Calculated properties

rev-vdW-DF2 gives the reaction CHCCH* → CHC* + CH* on Ir(100) (remark: this method missed its lab check) a forward barrier E_a,fwd, referenced to the adsorbed reactant of 0.97 eV.
RPBE//rev-vdW-DF2 predicts that the reaction CCCHCHCO* → CCHCHCC* + O* on Rh(100) has a forward barrier E_a,fwd, referenced to the adsorbed reactant of 1.20 eV.
r2SCAN+rVV10//rev-vdW-DF2 gives the dissociation of adsorbed MoOCl4 into adsorbed MoOCl3 and Cl on CH3-precovered Mo(321) (7.2 CH3 per nm²) (slab area 1.11 × 10⁻¹⁴ cm² per cell) (remark: the same calculation in rev-vdW-DF2 missed its lab check on clean surfaces' barriers; the layer rearranges into a higher form than its reference, and a lower one may exist; the saddle has no imaginary mode on a rigid slab; the search may have missed a lower arrangement of the layer) a forward barrier E_a,fwd, referenced to the adsorbed reactant of 0.30 eV.
RPBE//rev-vdW-DF2 gives the reaction Ru(cod)(CO)3* → Ru(cyclo[CCH2CH2CHCHCH2CH2CH])(CO)3* + H* on Ru(0001) precovered with 10.1 H per nm² (1.59 nm² cell, cod: 1,5-cyclooctadiene) (remark: a bond is so stretched that an adsorbate may be little more than its pieces; a ligand is bound by another atom than usual; the barrier may be far too high, as the path may not begin at the reactant's lowest pose; the search may have missed a lower arrangement of the layer; only an estimate, as no saddle converged) a forward barrier E_a,fwd, referenced to the adsorbed reactant of 0.73 eV.